When Co4CuSi7 (P-43m) is calculated with rev-vdW-DF2 (remark: doubtful: it includes the strain energy of another functional's geometry), the energy of mixing from CoSi2 and CoCu2 in the Fm-3m structure is -28.77 meV/atom.